Compound; System; Theory; Remark; non-dissociative adsorption energy (negative if bound) [eV]
Ru (0001), bare; "bis(cyclopentadienyl)nickel adsorbed on a full inhibitor layer of aniline (bound by aniline → C6H6N* + ½ H2; 1.9 per nm²), less one molecule per cell,, simulation cell cross-section 1.57 nm²"; rev-vdW-DF2//r²SCAN+rVV10; not checked against measurements; -3.22
clean TiN(100); "tricarbonyl(trimethylenemethane)ruthenium adsorbed on a full inhibitor layer of diethyl disulfide (bound by Et2S2 → 2 C2H5S*; 2.8 per nm²), less one molecule per cell,, simulation cell cross-section 1.78 nm²"; r²SCAN+rVV10; not checked against measurements; -0.83
OH-terminated amorphous SiO2 (4.1 OH nm⁻²); "tetrakis(dimethylamido)hafnium adsorbed on a full inhibitor layer of octylphosphonic acid (bound by OctPO3H2 + OH* → PC8H18O3* + H2O; 4.1 per nm²), less one molecule per cell,, simulation cell cross-section 1.45 nm²"; rev-vdW-DF2//r²SCAN+rVV10; "not checked against measurements; one patch of a glass that a learned potential made; the reference layer relaxed to a lower form; the slab has a lower form"; -0.72
Cu (100), bare; tricarbonyl(trimethylenemethane)ruthenium adsorbed, simulation cell cross-section 1.01 nm²; r²SCAN+rVV10; the adsorbed molecule has a nearly broken bond; -2.06
OH-terminated amorphous HfO2 (6.7 OH nm⁻²); "trimethylgallium adsorbed on a full inhibitor layer of (dimethylamino)trimethylsilane (bound by SiMe3(NMe2) + H* → SiC3H9* + C2H7N; 2.5 per nm²), less one molecule per cell,, simulation cell cross-section 1.19 nm²"; r²SCAN+rVV10; "not checked against measurements; one patch of a glass that a learned potential made"; -1.10
hydroxylated monoclinic ZrO2(-111) with 4.5 bridging OH nm⁻²; (1,3-cyclohexadiene)(p-cymene)ruthenium adsorbed, simulation cell cross-section 1.33 nm²; optB88-vdW//r²SCAN+rVV10; not checked against measurements; -1.30
W (110), bare; "tetrakis(dimethylamido)hafnium adsorbed on a full inhibitor layer of (dimethylamino)dimethyl(3,3,3-trifluoropropyl)silane (bound by SiMe2(C2H4CF3)(NMe2) → SiC6H13NF3* + CH3*; 1.3 per nm²), less one molecule per cell,, simulation cell cross-section 1.48 nm²"; optB88-vdW//r²SCAN+rVV10; not checked against measurements; -2.51
a-Si3N4 slab terminated by NH2 (4.3 nm⁻²) and NH (4.3 nm⁻²); triisobutylaluminium adsorbed, simulation cell cross-section 2.33 nm²; ωB97M-V//r²SCAN+rVV10; "not checked against measurements; one patch of a glass that a learned potential made; the slab has a lower form"; -2.09